At the r2SCAN+rVV10 level, Cs2PdH4(101) (P4_2/mnm, tetragonal) (Cs termination above 2 H, from the bulk band edges) shows an electron affinity (EA) of 0.93 eV.
At the HSE06 level, CuAs2O6(110) (C2/c, monoclinic) (O (out of AsO) termination above As (out of AsO) and 2 O, from the bulk band edges) shows an electron affinity (EA) of 6.32 eV.
At the r2SCAN level, Mg3ZnO4(010) (Cm, monoclinic) (Mg3ZnO4 termination above Mg3ZnO4, from the bulk band edges) shows an electron affinity (EA) of 2.65 eV.
According to r2SCAN+rVV10, Ga4SbAs3(210) (P-43m, cubic) (half a layer of Ga termination above Ga and 2 As, from the bulk band edges) has an electron affinity (EA) of 4.39 eV.
At the HSE06 level, the (001) surface of BaNb2O6 (Pmma) (ending in 2 O over Nb2O2, from the bulk band edges) shows an electron affinity (EA) of 4.21 eV.
According to HSE06, Sr3Cu3(PO4)4(100) (C2/c, monoclinic) (O termination above Sr, from the bulk band edges) has an electron affinity (EA) of 2.90 eV.
At the r2SCAN level, the (100) surface of BaCuScSeS2 (Cmcm) (ending in BaCuScSeS2 over BaCuScSeS2, from the bulk band edges) shows an electron affinity (EA) of 2.95 eV.
At the r2SCAN level, BaNbVO6(10-10) (P3, trigonal) (half a layer of BaO2 termination above V, from the bulk band edges) shows an electron affinity (EA) of 3.55 eV.